{"formula": "amorphous SiO2 with 4.1 OH per nm²", "case": "(ethylcyclopentadienyl)(pyrrolyl)ruthenium adsorbed on a full inhibitor layer of bis(dimethylamino)dimethylsilane (bound by SiMe2(NMe2)2 + H* → SiC4H12N* + C2H7N; 2.1 per nm²), less one molecule per cell,, 1.45 nm² cell", "xc": "ωB97M-V//r2SCAN+rVV10", "remark": "not checked against measurements; one patch of a glass that a learned potential made; the reference layer relaxed to a lower form; the slab has a lower form", "molecular adsorption energy (negative if bound) [eV]": -1.09}
{"formula": "amorphous Al2O3 with 7.2 OH per nm²", "case": "Mo(C6H6)2 adsorbed on a full inhibitor layer of acetylacetone (enol) (bound by Hacac + OH* → C5H7O2* + H2O; 3.6 per nm²), 1.11 nm² cell", "xc": "optB88-vdW//r2SCAN+rVV10", "remark": "not checked against measurements; a structure isn't fully relaxed; one patch of a glass that a learned potential made; the slab has a lower form", "molecular adsorption energy (negative if bound) [eV]": -0.81}
{"formula": "hydroxylated monoclinic ZrO2(-111), with 4.5 bridging OH per nm²", "case": "bis(cyclopentadienyl)dihydridomolybdenum adsorbed, 1.33 nm² cell", "xc": "optB88-vdW//r2SCAN+rVV10", "remark": "not checked against measurements; includes a rearrangement of the surface", "molecular adsorption energy (negative if bound) [eV]": -1.06}
{"formula": "clean W(110)", "case": "tricarbonyl(trimethylenemethane)ruthenium adsorbed on a full inhibitor layer of 3-hexyne (bound by hexyne → C6H9* + ½ H2; 3.4 per nm²), less one molecule per cell,, 1.48 nm² cell", "xc": "rev-vdW-DF2//r2SCAN+rVV10", "remark": "not checked against measurements", "molecular adsorption energy (negative if bound) [eV]": -0.76}